Computed values

## CaPd4Sn2Y (space group P-6m2, no. 187)
r²SCAN results
plasma frequency: 5.55 eV
rms Fermi velocity: 7.02 ×10⁵ m/s
resistivity times mean free path: 11.7 ×10⁻¹⁶ Ω m²
lowest plasma frequency: 4.17 eV
highest plasma frequency: 6.13 eV
resistivity times mean free path along best axis: 9.88 ×10⁻¹⁶ Ω m²

## Bi2GeO5 (space group C2/c)
HSE06 results
theoretical least direct gap: 3.86 eV
theoretical band gap with spin-orbit coupling: 3.42 eV
theoretical least direct gap with spin-orbit coupling: 3.44 eV
experimental value: Bi2GeO5 (orthorhombic, Cmc21): optical gap 3.35 eV (powder, nanostructure, from absorption edge near 370 nm, nanosheet microflowers, UV-vis diffuse reflectance)

## CoNiScZn (space group F-43m, no. 216)
r²SCAN results
electrons per atom (filled shells, Sc 3d): 2.2
band centre from the Fermi level (filled shells, Sc 3d): -2.06 eV
electrons per atom (filled shells, Co 3d): 8.0
band centre from the Fermi level (filled shells, Co 3d): -1.57 eV
electrons per atom (filled shells, Ni 3d): 8.9
band centre from the Fermi level (filled shells, Ni 3d): -1.87 eV

## RhSe2 (space group Pnnm)
HSE06 results
theoretical band gap: 0.00 eV
experimental value: RhSe2 (IrSe2 structure, Pnma): optical gap 0.6 eV (polycrystal, n-type)